| crystal | system | method | remark | length of the breaking Mo-I bond in the transition state [angstrom] | q<sub>Bader</sub>(ads) at the TS [e] | zero-point vibrational energy correction to the forward reaction barrier [eV] |
|---|---|---|---|---|---|---|
| MoI<sub>4</sub>* → MoI<sub>3</sub>* + I* on Mo(110) precovered with 10.7 O/nm² | simulation cell of 1.12 nm² in the surface plane | rev-vdW-DF2 | the layer has a lower arrangement that the search missed; the saddle has no imaginary mode on a rigid slab; the layer rearranges into a higher form than its reference, and a lower one may exist | 3.66 | 0.19 | -0.01 |